DFT results

MVS gives HCl3 in #11 a median energy of optical excitations of 11.47 eV. PET-MAD-S 1.6+D3(BJ) (machine-learned potential) gives AlGa7Te2Se6 in #156 (at a pressure of 4 GPa) a V/N of 23.4 Å^3/atom. r2SCAN predicts that GaInZn2Rh8Sc4 in #139 has a ρ_calc of 8.970 g/cm3, a mean NN distance of 2.684 angstrom, a lattice constant a of 6.247 angstrom, a c-axis lattice parameter of 12.51 angstrom and an average distance from the In site to its 14 nearest neighbors of 2.912 angstrom. r2SCAN gives Zn3Hg2Cd3S8 in #156 (-1.5% uniaxial deformation along [0001]) a lattice constant a of 4.038 angstrom, a c-axis lattice parameter of 26.29 angstrom, a ρ_calc of 5.327 g/cm3, a mean NN distance of 2.430 angstrom, a d_min(Zn–first shell) of 2.312 angstrom and a d_max from Zn to its first coordination shell of 2.425 angstrom. HSE06 predicts that NiO2F in #20 has a theoretical Eg of 0.00 eV. PET-OMAD-S+D3(BJ) (machine-learned potential) gives BTe3O3F15 in #176 (biaxially strained by -3% in the (0001) plane) a strain energy per atom of 3.536 meV atom⁻¹ and an average in-plane stress (tensile positive) of -1.440 GPa. r2SCAN+D3(BJ) predicts that C20H16Br2 in #2 (biaxially strained by +0.8% in the (001) plane) (remark: doubtful) has a me* of 1.56 m_e. PBEsol predicts that MgVSe2 in C2/m (remark: doubtful: differences from other cells or methods may come from unequal k-meshes, smearings or other settings) has a maximum local spin moment of 2.434 Bohr magnetons. HSE06 gives AuPdP2 in #164 (at a pressure of 2 GPa) a theoretical Eg of 0.00 eV. optB88-vdW gives HgSn4PbSe6 in #10 a V/N of 28.3 Å^3/atom. r2SCAN predicts that Cu2TiO4 in Fd-3m (on the lattice of Fe2TiO4) has a mean NN distance of 1.927 angstrom and an average distance from the Cu site to its 6 nearest neighbors of 2.097 angstrom. SevenNet-l3i5+D3(BJ) (machine-learned potential) predicts that Ga4In2SeS5 in #8 has a GH of 12.46 GPa, a Hill Young's modulus EH of 33.46 GPa and a Poisson's ratio (Hill) of 0.343. SevenNet-0 (machine-learned potential) gives NaGdRuH6 in F-43m (remark: without LO-TO splitting) a highest-frequency Γ mode without LO–TO splitting of 1826 cm^-1. LDA gives Fe3TiHfSb2 in #160 a directionally averaged hole effective mass (harmonic mean) of 0.599 m_e. GLLB-SC gives cadmium metaborate in #87 a me* of 0.65 m_e. PBEsol predicts that CdLiBN2 in #119 has an elastic modulus C13 of 70.93 GPa, an elastic modulus C33 of 150.6 GPa, an elastic modulus C44 of 9.76 GPa, a Poisson's ratio (Hill) of 0.392, a polycrystalline longitudinal sound velocity of 5.461 km/s and a S-wave velocity of the polycrystalline material of 2.304 km/s. r2SCAN+D3(BJ) gives C18Br6 in #43 (at a pressure of 1.5 GPa) a theoretical lowest direct bandgap of 1.554 eV. r2SCAN predicts that FeCaSrRaS6 in #216 (AFM stacking of FM (001) layers) has a theoretical Eg of 0.00 eV. PBEsol gives Bi2CaO6 in #162 (biaxially strained by -0.5% in the (10-10) plane) a V/N of 14.7 Å^3/atom. HSE06 predicts that Co4CuIn in F-43m (remark: doubtful: it includes the strain energy of another functional's geometry) has a formation enthalpy of 0.08 eV atom⁻¹. r2SCAN predicts that Mg2Cd5S7 in R3m has a theoretical lowest direct bandgap of 1.933 eV. HSE06 predicts that Al5GaP5As in #156 (biaxially strained by -2.4% in the (0001) plane) has a V/N of 20.1 Å^3/atom. SCAN+rVV10 predicts that Sr4PBiSe in #107 has a V/N of 36.9 Å^3/atom. HSE06 predicts that Cs4AsI in #123 (P2/m atomic arrangement with 67% mixed pairs) has a theoretical Eg of 0.28 eV.